First-principles data

HfRh4Zn2Al [P4/mmm] by r²SCAN → resistivity times mean free path along worst axis 21.9 ×10⁻¹⁶ Ω m²
BiSnZr₆ [Amm2, #38] by r²SCAN → elastic constant (C44) 41.1 GPa, elastic constant (C55) 28.3 GPa, elastic constant (C66) 59.5 GPa
RuTa₃N [Cmcm, #63], Ru-99 Mossbauer data by r²SCAN → isomer shift against Ru metal (Ru) 0.11 mm/s, quadrupole coupling (Ru) -0.71 mm/s, field gradient Vzz (Ru) -9.20 ×10²¹ V/m², field gradient's asymmetry (Ru) 0.81
AgLiKCl₃ [P2₁/m, #11] by r2SCAN + spin-orbit coupling → r2SCAN gap with the coupling 3.36 eV